Calculated properties

At the rev-vdW-DF2 level, Ru(chd)(CO) adsorbed on Al/Ru-terminated RuAl(110) (chd: 1,3-cyclohexadiene) shows a maximum Ru–C bond distance in the adsorbate of 2.23 Å, a maximum C–C bond distance in the adsorbate of 1.54 Å and an intra-adsorbate C–O bond length of 1.24 Å.